* TiWCr₂C₂ (P4mm), (110) face, 8.5 Å thick film: PBEsol (remark: doubtful) mean distance to the closest neighbouring atom 1.973 angstrom, extent of the slab's atomic coordinates along the surface normal 6.776 angstrom, shortest nearest-neighbor distance 1.901 angstrom
* MoReS2Te2 (Imm2), W substituting for Mo, 1 in 4: r2SCAN a-axis lattice constant 7.043 angstrom, unit-cell edge length b 7.348 angstrom, c-axis lattice parameter 10.28 angstrom, average distance from the dopant site to its 3 nearest neighbors 2.341 angstrom, relative change in volume per atom -0.042 %
* silicon nitride (Si₃N₄), (0001) surface slab, t ≈ 7 Å, outermost N atoms replaced with Sb: PBE VBM depth below vacuum 5.22 eV
* GeSSe (P3m1), 2D sheet, 3L: PBEsol0 (remark: doubtful: the step to a band edge, which was taken from another method's bands, may not hold here) theoretical band gap E_g 0.90 eV